First-principles data

| compound | functional | remark | log10 of the high-pressure rate constant in s⁻¹ (200 °C) | log10 of the high-pressure rate constant in s⁻¹ (300 °C) | log10 of the high-pressure rate constant in s⁻¹ (400 °C) |
|---|---|---|---|---|---|
| gas-phase reaction Zr(NHiPr)(NMe2)3 → ZrH(NMe2)3 + HN=CMe2 | transition-state theory on ωB97M(2)//PBE0-D3(BJ) | not checked against measurements; the saddle lies below the separated products | -3.4 | -0.5 | 1.5 |
| gas-phase reaction SbH2(OiPr) → SbH + iPrOH | transition-state theory on r2SCAN-D4//PBE0-D3(BJ) | not checked against measurements; the products need a change of spin | -6.6 | -3.1 | -0.7 |